DFT results

Cd4Te3S (P-43m) was studied in PET-OMat-S (machine-learned potential), where its elastic Debye temperature equals 162.3 K.
Within PET-OMAD-S (machine-learned potential), cubic Zr3TaC4 (Pm-3m) is found to have an elastic Debye temperature of 617.8 K.
tetragonal Si3Ge (P-4m2) was studied in r²SCAN, where its elastic Debye temperature equals 549.4 K.
rhombohedral Zn4Sn2SiGeO12 (R3) was studied in PBE, where its elastic Debye temperature equals 568.3 K.
orthorhombic BaSc2ZrO6 (Pmc2_1) was studied in MACE-MPA-0 (machine-learned potential), where its elastic Debye temperature equals 498.2 K.
Si2SnGe (P-4m2) was studied in r²SCAN, where its elastic Debye temperature equals 393.4 K.
Within PBEsol, monoclinic In2AlGaAs3Sb (Pm) (remark: doubtful) is found to have an elastic Debye temperature of 257.9 K.
Within MACE-MPA-0+D3(BJ) (machine-learned potential), cubic BaSrZrTiO6 (F-43m) is found to have an elastic Debye temperature of 567.4 K.
HfPtBi (I4mm) was studied in PBE, where its elastic Debye temperature equals 172.8 K.
Within PBEsol, orthorhombic WSnTe4 (Imma) is found to have an elastic Debye temperature of 147.3 K.
Within r²SCAN, RuIr2NiAl4 (Pmmm) is found to have an elastic Debye temperature of 495.7 K.
Within PBEsol, Cd4Se3S (P-43m) is found to have an elastic Debye temperature of 188.6 K.
Within PET-OMat-S (machine-learned potential), tetragonal Cu3NiZn4 (I4/mmm) is found to have an elastic Debye temperature of 308.1 K.
Within PET-MAD-S 1.6 (machine-learned potential), Na9SbP2 (Immm) is found to have an elastic Debye temperature of 299.9 K.
rhombohedral Li4In3GaSe8 (R3m) was studied in MACE-MPA-0+D3(BJ) (machine-learned potential), where its elastic Debye temperature equals 200.0 K.
Within MACE-MPA-0 (machine-learned potential), Y2BiSb (P4/mmm) is found to have an elastic Debye temperature of 231.4 K.
rhombohedral ScAl2InO6 (R3) was studied in SevenNet-l3i5 (machine-learned potential), where its elastic Debye temperature equals 653.9 K.
cubic BaCaRu2O6 (Fm-3m) was studied in MACE-MPA-0 (machine-learned potential), where its elastic Debye temperature equals 432.5 K.
Within PBEsol, monoclinic In3GaAs2Sb2 (Cm) is found to have an elastic Debye temperature of 226.7 K.
rhombohedral La3YZr4O14 (R-3m) was studied in SevenNet-0+D3(BJ) (machine-learned potential), where its elastic Debye temperature equals 500.4 K.
Within SevenNet-0+D3(BJ) (machine-learned potential), monoclinic Zn2SnGeO6 (C2/m) is found to have an elastic Debye temperature of 473.9 K.
Within SevenNet-0 (machine-learned potential), rhombohedral K2O6BrCl (R3m) is found to have an elastic Debye temperature of 163.8 K.
monoclinic Zn2SnSiN4 (Pc) was studied in PET-OMAD-S+D3(BJ) (machine-learned potential), where its elastic Debye temperature equals 547.5 K.
tetragonal YScInN3 (I4mm) was studied in PBEsol, where its elastic Debye temperature equals 592.3 K.